Computed values

* CrLiSi<sub>2</sub>O<sub>6</sub> (C2/c): r2SCAN + spin-orbit coupling μ<sub>orb</sub> of Cr (spins ∥ [1 0 0.93]) -0.025 μ_B
* Pt<sub>3</sub>Ni<sub>3</sub>Co<sub>2</sub> (Pmmm): r²SCAN PDOS(E<sub>F</sub>) of cobalt 3d orbitals per eV per atom of Co 1.06, PDOS(E<sub>F</sub>) of nickel 3d orbitals per eV per atom of Ni 0.83, PDOS(E<sub>F</sub>) of platinum 5d orbitals per eV per atom of Pt 0.43
* rhombohedral LaAlO3 (R-3c), Hf on Al's site next to N on O's site: r²SCAN (remark: Hf_Al–N_O(+4) has rearranged away from the named sites; Hf_Al–N_O(+4) may not be converged) trap level E<sub>t</sub> − E<sub>v</sub> (2+/4+) 0.17 eV
* Au<sub>2</sub>Se (Pn-3m), Au-197 Mossbauer data: r2SCAN+rVV10 Au Mössbauer ΔE<sub>Q</sub> -5.04 mm/s, electric field gradient V<sub>zz</sub> at Au -47.5 ×10²¹ V/m², η<sub>Q</sub>(Au) 0.00
* Y<sub>3</sub>Sr (P-6m2): r²SCAN average Bader volume per Sr atom 28.6 Å3
* I4/mmm Bi2O2Se(101) on Pc Ag2ZnSiS4(010): r2SCAN+rVV10 with HSE06 band edges conduction band offset of Bi<sub>2</sub>O<sub>2</sub>Se with respect to Ag<sub>2</sub>ZnSiS<sub>4</sub> -1.81 eV
* Ge/Ge0.875Sn0.125 on Ge(001): HSE06 + spin-orbit coupling (remark: the electron barrier from the first layer into the second missed its lab check) conduction band offset of Ge<sub>0.875</sub>Sn<sub>0.125</sub> with respect to Ge -0.029 eV, valence band offset of Ge with respect to Ge<sub>0.875</sub>Sn<sub>0.125</sub> -0.225 eV, theoretical band gap E<sub>g</sub> of Ge<sub>0.875</sub>Sn<sub>0.125</sub> 0.461 eV
* Cu<sub>2</sub>Pd<sub>6</sub>Fe (C2/m): r2SCAN + spin-orbit coupling μ<sub>orb</sub> of Fe (spins ∥ [1 0 0.44]) 0.058 μ_B, μ<sub>orb</sub> of Cu (spins ∥ [1 0 0.44]) 0.003 μ_B, μ<sub>orb</sub> of Fe (spins ∥ b) 0.064 μ_B
* I4/mmm bismuth oxyselenide (103) covered by Immm RbO(001): r2SCAN+rVV10 with HSE06 band edges conduction band offset of RbO with respect to Bi<sub>2</sub>O<sub>2</sub>Se 3.33 eV
* AgCuHgSiS4 (I-4): r²SCAN square root of the c-axis mean-square displacement (MSD) of Si at 298 K 0.093 angstrom, rms displacement of Si perpendicular to c at 298 K 0.090 angstrom, square root of the c-axis mean-square displacement (MSD) of S at 298 K 0.110 angstrom, rms displacement of S perpendicular to c at 298 K 0.109 angstrom
* CdCu<sub>2</sub>GeTe<sub>3</sub>Se (Cm): r2SCAN+rVV10 rms displacement of Se along the a axis at 298 K 0.106 angstrom, Se rms displacement from equilibrium along b, ⟨u_b²⟩^(1/2), at 298 K 0.112 angstrom, square root of the c-axis mean-square displacement (MSD) of Se at 298 K 0.102 angstrom
* Al<sub>2</sub>GaFeLa (P4/mmm): r2SCAN + spin-orbit coupling MCA constant 0.088 MJ/m³, magnetocrystalline energy 0.053 meV per magnetic atom
* Zn<sub>2</sub>BaO<sub>3</sub> (Immm), point defect Ba<sub>Zn</sub>, defect formation energy minimized over growth conditions: r2SCAN with HSE06 band edges (remark: further charges may be stable) defect formation energy of the 0 charge state for E<sub>F</sub> at the valence band edge 2.89 eV
* Bi4V2O11 (P-1), Mo on V's site: DD-RSH-CAM (remark: further charges may be stable) trap depth E<sub>c</sub> − E<sub>t</sub> (0/1+) 1.64 eV
* K3Np2TiS6 (C2/m): r2SCAN shifted to the HSE06 gap absorption coefficient at 589 nm from direct transitions 14 per μm
* K<sub>3</sub>BP<sub>2</sub> (C2/c): r2SCAN + spin-orbit coupling Seebeck coefficient along the maximum-conductivity direction at zero doping and T = 900 K -878 μV K⁻¹, zero-doping Seebeck coefficient at 900 K in the second most conductive principal direction -531 μV K⁻¹, 900 K undoped thermopower along the axis of third-highest σ -30 μV K⁻¹
* pyrochlore lanthanum hafnate, point defect N<sub>O</sub>, 8a site, fractional coordinates 0.12, 0.12, 0.12, growth limit where the defect forms most readily: r2SCAN with HSE06 band edges defect formation energy E^f for a mid-gap Fermi level 1.10 eV
* SrAg5F8 (I-4m2): r2SCAN shifted to the HSE06 gap absorption coefficient at 589 nm from direct transitions 8.1 per μm
* ScBiS<sub>3</sub> (P2<sub>1</sub>/m): HSE06 + spin-orbit coupling S (undoped, τ ∝ 1/DOS, 600 K) 157 μV K⁻¹
* Fe<sub>4</sub>SrO<sub>8</sub> (P-1): r²SCAN Weiss temperature θ<sub>W</sub> -499 K
* SnHgCu<sub>2</sub>Se<sub>2</sub>S<sub>2</sub> (Fmm2): r²SCAN single-axis rms displacement u<sub>rms</sub> (Cu, 298 K) 0.140 angstrom, single-axis rms displacement u<sub>rms</sub> (Hg, 298 K) 0.153 angstrom, single-axis rms displacement u<sub>rms</sub> (Sn, 298 K) 0.102 angstrom, single-axis rms displacement u<sub>rms</sub> (Se, 298 K) 0.110 angstrom, single-axis rms displacement u<sub>rms</sub> (S, 298 K) 0.109 angstrom
* amorphous Ta2O5, interstitial Ag, mean over sites: HSE06 (remark: this method failed its lab check; a learned potential made the glass) trap level E<sub>t</sub> − E<sub>v</sub> (1+/2+) 0.99 eV, trap depth E<sub>c</sub> − E<sub>t</sub> (1+/2+) 3.89 eV
* C<sub>4</sub>H<sub>8</sub>ClN (P2<sub>1</sub>/c): r2SCAN+rVV10 avg. Bader charge (C) 0.02 e
* monoclinic zirconium dioxide (P2<sub>1</sub>/c), Si<sub>Zr</sub>–C<sub>O</sub>: HSE06 (remark: some electrons of Si_Zr(-2) may be the host's own) pair binding energy (positive if bound) for Fermi energy at the conduction band edge 0.03 eV
* wollastonite-type calcium metagermanate, point defect La<sub>Ca</sub>, 2i site at (0.26, 0.43, 0.71), under the growth conditions most favorable for the defect: r2SCAN with HSE06 band edges defect formation energy E^f for a mid-gap Fermi level -0.51 eV
* Pt<sub>2</sub>GdSi (Pnma): r²SCAN electric field gradient V<sub>zz</sub> at Pt -18.1 ×10²¹ V/m², η<sub>Q</sub>(Pt) 0.53
* AlAgGeSe<sub>4</sub> (I-4): r2SCAN+rVV10 single-axis rms displacement u<sub>rms</sub> (Ag, 298 K) 0.158 angstrom, single-axis rms displacement u<sub>rms</sub> (Al, 298 K) 0.108 angstrom, single-axis rms displacement u<sub>rms</sub> (Ge, 298 K) 0.107 angstrom, single-axis rms displacement u<sub>rms</sub> (Se, 298 K) 0.116 angstrom
* anatase titanium dioxide, point defect Fe<sub>i</sub>: r2SCAN with HSE06 band edges (remark: further charges may be stable) zero-phonon line for hole capture in charge state +3 1.88 eV, Franck–Condon shift for hole capture at charge +3 1.06 eV, average phonon energy for hole capture in charge state +3 65 meV, lower limit of the Huang-Rhys parameter for hole capture at q = +3 16.3, classical barrier height E<sub>b</sub> for nonradiative h⁺ capture at q = +3 0.16 eV, peak emission energy E<sub>em</sub> for hole capture at charge +3 (if radiative) 0.82 eV
* AgIrF7 (Pnma): r²SCAN η<sub>Q</sub>(Ag) 0.15, electric field gradient V<sub>zz</sub> at Ir 27.2 ×10²¹ V/m², η<sub>Q</sub>(Ir) 0.02, Ir quadrupolar coupling magnitude 537 MHz, highest Ir NQR frequency 269 MHz
* Ga<sub>2</sub>Ir<sub>2</sub>La (P4/nmm): r²SCAN electric field gradient V<sub>zz</sub> at La 0.19 ×10²¹ V/m², La quadrupolar coupling magnitude 0.937 MHz, highest La NQR frequency 0.201 MHz
* Mn<sub>3</sub>CoMgO<sub>8</sub> (Cm): r2SCAN+U effective mass of conduction electrons along a direction inclined 20° to the reciprocal lattice vector a* 1.0 m_e, electron effective mass along [010] 1.3 m_e, effective electron mass at 20° to the c direction 2.2 m_e
* NiIr (C2/m): r²SCAN electric field gradient V<sub>zz</sub> at Ir 6.33 ×10²¹ V/m², η<sub>Q</sub>(Ir) 0.33